Calculated properties

DFT-HSE06 run on wurtzite AlN, vacancy–Si defect pair (V_Al–Si_Al), M_tot = 2 μ_B at q = +2, M_tot = 3 μ_B at q = +1, metastable state at q = +2 (remark: may be a broken-symmetry spin state; the spin is unsure; the pair isn't bound at some charges) finished: generalized coordinate change ΔQ, charge states +2/+1 = 1.22 amu^½ Å, largest shift in atomic position between the relaxed +2 and +1 charge states = 0.14 Å
DFT-HSE06 run on cubic GaP, substitutional Mn impurity at the Ga site (Mn_Ga), total magnetic moment 4 μB for q = 0 and 5 μB for q = -1 (remark: such values missed their lab check) finished: relaxation energy in charge state 0, from the equilibrium geometry of charge state -1 = 0.08 eV, electron–phonon coupling strength (Huang–Rhys factor) in charge state 0, from the geometry of charge state -1 = 3.9, 1D effective phonon energy ħΩ, charge 0, 0/-1 CCD = 17 meV, relaxation energy in charge state -1, from the equilibrium geometry of charge state 0 = 0.10 eV, electron–phonon coupling strength (Huang–Rhys factor) in charge state -1, from the geometry of charge state 0 = 4.4, 1D effective phonon energy ħΩ, charge -1, 0/-1 CCD = 20 meV
PBEsol on HSE06 geometries run on HfO2 (Pca21), F on O's site next to a vacancy of O, charge 0, spin 1/2, on the O site with 3 Hf at a mean 2.10 Å and the O site with 4 Hf at a mean 2.18 Å, about C1 symmetry, nucleus: Hf with 6 O at 2.03 to 2.23 Å, 3.35 Å from the atom with the most spin (remark: hardly checked against measurements for such a metal; the electron may be partly the host's own; the orbital term is left out, and may be large; the isotropic part lacks core polarization) finished: isotropic hyperfine coupling constant of ¹⁷⁷Hf = 49.8 MHz, ¹⁷⁷Hf anisotropic hyperfine parameter b (A∥ = a + 2b) = 5.00 MHz
DFT-r2SCAN run on a-In–Ga–Zn–O with cation ratio In:Ga:Zn = 3:1:2, O atom (bonded to 3 In and 1 Zn; 3.96 Å from the defect) at interstitial H (charge -1; as H on metal; nearest metals Zn at 1.7 Å, In at 1.9 Å, In at 2.2 Å, In at 2.8 Å and In at 3.2 Å) (remark: such values missed their lab check; a learned potential made the glass; usually not the lowest form at this charge) finished: electric quadrupole coupling constant C_Q of the O-17 nucleus = 2.59 MHz, asymmetry parameter of the nuclear quadrupole interaction = 0.17
harmonic transition-state theory on optB88-vdW//rev-vdW-DF2 run on surface reaction HfI(ads) → Hf(ads) + I(ads) on Hf/N-terminated HfN(100) (remark: the same calculation in rev-vdW-DF2 missed its lab check on barriers) finished: log₁₀ of the forward rate constant k_f (s⁻¹) at 200 °C = 7.8, log₁₀ of the forward rate constant k_f (s⁻¹) at 300 °C = 8.6, log₁₀ of the forward rate constant k_f (s⁻¹) at 400 °C = 9.1, log10 of the reverse rate constant in s⁻¹ at 300 °C, per site at unit coverages = 12.4
DFT-HSE06 run on near-interface oxygen vacancy at SiO2/4H-SiC(1-100), 0.4 Å into the amorphous SiO2 from interface 1, at a site bonded to 2 Si, Fermi level at the VBM of 4H-SiC, against O2 molecules (remark: one site in one model; its rebonding leaves an atom further out short of a bond; involves a charge that breaks a bond of the interface's own; not checked against measurements) finished: formation energy of the -1 charge state = 8.02 eV, formation energy of the -2 charge state = 11.26 eV
harmonic transition-state theory on optB88-vdW//rev-vdW-DF2 run on WO2Cl2* → WO2Cl* + Cl* step on Si-terminated t-WSi2(112) at a N(CH3)2 precoverage of 4.0 nm⁻², periodic surface cell of 1.24 square nanometres (remark: the same calculation in rev-vdW-DF2 missed its lab check on clean surfaces' barriers; the saddle has no imaginary mode on a rigid slab; the surface itself rearranges; the layer rearranges into a higher form than its reference, and a lower one may exist; any barrier to entering the layer is left out; may be too fast, as any rise to the separated fragments isn't counted) finished: log10(s_r) at 300 °C, with s_r the reactive sticking coefficient without blocking by the layer = -0.1
HSE06 on r2SCAN geometries run on amorphous In-Zn oxide (In:Zn = 1:2), O atom (bonded to 1 In and 3 Zn; 3.14 Å from the defect) at an O vacancy holding one H (charge +1; as H on metal; the missing O was bonded to 4 Zn; nearest metals Zn at 1.9 Å, Zn at 1.9 Å, Zn at 2.4 Å, Zn at 3.1 Å and Zn at 3.2 Å) (remark: such values missed their lab check; a learned potential made the glass) finished: electric quadrupole coupling constant C_Q of the O-17 nucleus = 3.36 MHz